Simulation summary

SiC [Amm2]
functional: PET-OMat-S (machine-learned potential)
lowest q = 0 optical phonon frequency ν_opt (minus sign if imaginary): 70.24 cm-1

HfZrSn [P4/nmm]
functional: MACE-MPA-0 (machine-learned potential)
lowest q = 0 optical phonon frequency ν_opt (minus sign if imaginary): 62.21 cm-1

ZrTiZn4 [F-43m, no. 216], +2.25% biaxial strain in the (001) plane, other dimensions held
functional: r²SCAN
lowest q = 0 optical phonon frequency ν_opt (minus sign if imaginary): 101.2 cm-1

ZrTiGe2O8 [Immm], at 5 GPa
functional: r²SCAN
lowest q = 0 optical phonon frequency ν_opt (minus sign if imaginary): 54.79 cm-1

GaAl2BN4 [I-42m, no. 121], at 9 GPa
functional: r²SCAN
lowest q = 0 optical phonon frequency ν_opt (minus sign if imaginary): 276.3 cm-1
orientation-averaged phonon thermal conductivity at 300 K: 97.72 W/(m·K)
lattice thermal conductivity κ_⊥ (normal to c) at 300 K: 104.4 W/(m·K)
mean κ_lat of the monoisotopic crystal at T = 300 K: 103.1 W/(m·K)

rutile HfO2, at 2.5 GPa
functional: PET-OMat-S (machine-learned potential)
lowest q = 0 optical phonon frequency ν_opt (minus sign if imaginary): 91.11 cm-1

MoN2 [P6_3/mmc, no. 194], at 20 GPa
functional: r²SCAN
lowest q = 0 optical phonon frequency ν_opt (minus sign if imaginary): 160.1 cm-1
orientation-averaged phonon thermal conductivity at 300 K: 166.0 W/(m·K)
lattice thermal conductivity κ_⊥ (normal to c) at 300 K: 158.2 W/(m·K)
κ_L,c(300 K): 181.8 W/(m·K)
mean κ_lat of the monoisotopic crystal at T = 300 K: 249.3 W/(m·K)

Hf4InGa [C2/m]
functional: GGA-PBEsol
lowest q = 0 optical phonon frequency ν_opt (minus sign if imaginary): 50.87 cm-1

BaZrS3 [Cmmm, no. 65]
functional: MACE-MPA-0 (machine-learned potential)
lowest q = 0 optical phonon frequency ν_opt (minus sign if imaginary): 31.83 cm-1

Ba2IrZnO6 [Fm-3m, no. 225]
functional: HSE
remark: not the ground state
lowest q = 0 optical phonon frequency ν_opt (minus sign if imaginary): 113.7 cm-1

Rb2NaP [P6_3/mmc, no. 194], +0.75% biaxial strain in the (0001) plane
functional: GGA-PBEsol
lowest q = 0 optical phonon frequency ν_opt (minus sign if imaginary): 54.28 cm-1

Ag4SnSb [P4/mmm, no. 123], +1.5% biaxial strain in the (110) plane
functional: r²SCAN
lowest q = 0 optical phonon frequency ν_opt (minus sign if imaginary): 34.95 cm-1

SrFeF6 [R-3, no. 148]
functional: r²SCAN
lowest q = 0 optical phonon frequency ν_opt (minus sign if imaginary): -645.3 cm-1

TiMoSi2 [Pmn2_1, no. 31]
functional: SevenNet-0 (machine-learned potential)
lowest q = 0 optical phonon frequency ν_opt (minus sign if imaginary): 94.63 cm-1

K6B2AsP3 [P1]
functional: GGA-PBEsol
lowest q = 0 optical phonon frequency ν_opt (minus sign if imaginary): 64.29 cm-1
relative permittivity ε_r (electronic contribution, averaged over directions): 4.569
orientationally averaged refractive index in the long-wavelength limit: 2.138

Ti2WCu6 [P6/mmm, no. 191]
functional: EAM (force field)
lowest q = 0 optical phonon frequency ν_opt (minus sign if imaginary): -46.17 cm-1